| crystal | space group | system | method | remark | specific surface energy [J/m2] |
|---|---|---|---|---|---|
| hexagonal Ta-Ni-Ga compound TaNiGa(11-20) | P-6m2, no. 187 | 6.2-Å-thick slab | PET-OMat-S (machine-learned potential) | - | 2.01 |
| Sr2Sb2Te | I4/mmm | (100) surface, 8.6 Å film | SevenNet-0 (machine-learned potential) | - | 0.29 |
| trigonal Ir-Co compound IrCo(10-11) | P-3m1, no. 164 | 8.8-Å-thick slab | PET-OMat-S (machine-learned potential) | - | 2.68 |
| monoclinic cesium barium cadmium selenide (Cs2BaCd2Se4) | C2/m, no. 12 | (010) facet, 6.7-Å-thick slab | SevenNet-0+D3(BJ) (machine-learned potential) | - | 0.50 |
| monoclinic Ag5 Se1 Te2(110) | C2/c, no. 15 | 8.7-Å-thick slab | HSE03 | doubtful: it includes the strain energy of another functional's geometry | 0.08 |
| tetragonal Ti-Rh compound Ti2Rh3(001) | I4/mmm, no. 139 | 14.9-Å-thick slab | PET-OMAD-S (machine-learned potential) | - | 1.69 |
| Au6Cu5 | Immm | (001) surface, 17.8 Å film | MACE-MPA-0 (machine-learned potential) | - | 0.93 |
| tetragonal Mg-La-Ir compound Mg4LaIr2(100) | P4_2/mnm, no. 136 | 8.4-Å-thick slab | DFT-PBEsol | - | 1.35 |
| tetragonal Ti-Pt compound TiPt8(100) | I4/mmm, no. 139 | 16.6-Å-thick slab | MEAM (force field) | - | 2.27 |
| rhombohedral La1 S1 Se1 Tl1(11-20) | R3m, no. 160 | 6.4-Å-thick slab | rMS-RPBEl | doubtful: it includes the strain energy of another functional's geometry | 0.51 |
| tetragonal Nb-Zn-Ga compound NbZnGa(100) | P4/nmm, no. 129 | 3.7-Å-thick slab | DFT-r2SCAN | - | 1.87 |
| VNi | P4/mmm | (110) surface, 7.0 Å film | DFT-PBEsol | - | 3.01 |
| tetragonal W-Ir compound WIr(110) | P4/mmm, no. 123 | 5.8-Å-thick slab | DFT-PBEsol | - | 3.85 |
| Rh4Pt | I4/m | (100) surface, 9.0 Å film | DFT (LDA) | doubtful: it includes the strain energy of another functional's geometry | 3.00 |
| monoclinic titanium niobium carbide (Ti2NbC) | C2/m, no. 12 | (110) facet, 10.3-Å-thick slab | DFT-r2SCAN | - | 2.37 |
| orthorhombic indium gold antimonide (InAu2Sb) | Pmmn, no. 59 | (100) facet, 4.3-Å-thick slab | DFT-PBEsol | - | 0.71 |